DFT results

Within DFT (PBEsol), LaYCu2Si2 [No. 164] is found to have a bulk resistivity at room temperature of 36.2 μΩ-cm.
Ir2PdIn2Ga [No. 107] was studied in AM05, where its density of states within about 0.4 eV of the Fermi energy equals 0.284 states/eV per atom.
Na2MgZrS4 [No. 10] was studied in SevenNet-l3i5 (machine-learned potential), where its bulk modulus B equals 50 GPa.
Within rVV10, GeSbTe3 [No. 160] (-2.4% uniaxial strain parallel to [1-100]) is found to have a lowest optical-branch frequency at the BZ center (negative for an imaginary mode) of 32.88 1/cm.
Within DFT (LDA), Be3Cd3SeTe5 [P3m1] is found to have a harmonic mean of the directional hole effective masses of 0.292 m_e.
Mg2Cu2AsP [No. 74] was studied in DFT (LDA), where its density of states within about 0.4 eV of the Fermi energy equals 0.078 states/eV per atom.
Rb3K3Hg3Te2Se [No. 44] was studied in hybrid DFT (HSE06), where its calculated bandgap energy equals 2.46 eV.
HfTi3Si2C6 [No. 156] was studied in DFT (LDA) (remark: doubtful), where its CBM effective mass equals 0.66 m_e.
Cs2Ga2BrCl5 [P1] was studied in DFT (PBEsol), where its ε_∞ (isotropic average) equals 2.822 and its direction-averaged n(0) equals 1.680.
W2CuPt [No. 47] was studied in DFT (r2SCAN), where its calculated bandgap energy equals 0.00 eV.
Ge2O [P-3m1] was studied in DFT (PBEsol) (remark: doubtful: it relaxed to a cell whose proportions differ from the given one's by over 8%), where its cell volume per atom equals 14.1 Å³ per atom.
Within OFR2, hexagonal ZrO [No. 189] is found to have a density of states within about 0.4 eV of the Fermi energy of 0.076 states/eV per atom.
MgCdO2 [R3m] was studied in RPA@r2SCAN, where its formation enthalpy equals -2.01 eV per atom.
Cu2HgZrSe2Te2 [No. 42] (+2% (100) biaxial strain, out-of-plane dimension fixed) was studied in DFT (PBEsol) (remark: without LO-TO splitting), where its ω_max(Γ) equals 243 1/cm.
Within DFT (r2SCAN), Rb4Sn3GeSb2Bi2 [No. 8] is found to have a formation enthalpy of -0.35 eV per atom.
Within DFT (PBEsol), YCr2Ga2C [No. 123] is found to have a bulk modulus B of 158 GPa.
Within DFT (r2SCAN), GaScAl3N5 [P1] (remark: doubtful) is found to have a CBM effective mass of 0.72 m_e.
Within DFT (r2SCAN), BaScSiF [P4/nmm] (-0.75% biaxial strain in the (100) plane) is found to have a strain energy of 0.794 meV atom⁻¹ and an avg. in-plane stress (+ = tension) of -0.681 GPa.
cubic perovskite CsCaCl3 [Pm-3m] was studied in GW (G₀W₀@HSE06), where its calculated bandgap energy equals 8.45 eV.
Sn2TiS3Se3 [No. 156] (at p = 2 GPa) was studied in HSE06+D3(BJ), where its calculated E_g (direct) equals 0.962 eV.
Within DFT (r2SCAN), Na2AcYS4 [No. 10] (remark: doubtful) is found to have a harmonic mean of the directional hole effective masses of 1.405 m_e.
Within AM05, MgScGa2 [P4/mmm] (remark: doubtful) is found to have an average electron speed at the Fermi level of 7.738 10⁵ m/s.
InGa2TeSSe [No. 8] was studied in r2SCAN+D3(BJ), where its harmonic mean of the directional hole effective masses equals 0.663 m_e, its highest zone-center phonon frequency of the computed cell equals 326.8 1/cm and its mixing enthalpy with respect to Cm InGa2Te2Se and Cm InGa2S2Se equals 10.23 meV atom⁻¹.
Within rVV10, HfSeTe [No. 156] is found to have a density of states within about 0.2 eV of the Fermi energy of 0.183 states/eV per atom and an average electron speed at the Fermi level of 3.243 10⁵ m/s.
Within DFT (r2SCAN), LaNi2P2 [No. 139] (using the ZrNi2P2 cell parameters) is found to have a mean nearest-neighbour distance of 2.325 angstrom and a ⟨d⟩ from the La site to its 16 NNs of 2.934 angstrom.
Within SCAN, SrNiZnAl2 [No. 107] (using the SrPtZnAl2 cell parameters) is found to have a calculated bandgap energy of 0.00 eV.
Within DFT (r2SCAN), Y2C [No. 194] is found to have a density of states within about 0.2 eV of the Fermi energy of 0.778 states/eV per atom and an E − E(R-3m) of 33.42 meV atom⁻¹.
Within DFT (r2SCAN), B5N2P2As [R3m] is found to have a cell volume per atom of 9.8 Å³ per atom.
Within SCAN, Pt2GeSi [No. 31] (using the Ni2GeSi cell parameters) is found to have a density of states within about 0.4 eV of the Fermi energy of 0.189 states/eV per atom.
RbKMg2Sb2 [No. 99] was studied in DFT (PBEsol) (remark: without LO-TO splitting), where its ω_max(Γ) equals 263 1/cm.
Within vdW-DF3-opt1, Al5P4As [No. 119] (at p = 4 GPa) is found to have a calculated bandgap energy of 1.39 eV.
Within hybrid DFT (HSE06), CaFeO2 [No. 12] is found to have a highest zone-center phonon frequency of the computed cell of 664.1 1/cm and a max. atomic spin moment m_s of 3.549 μ_B.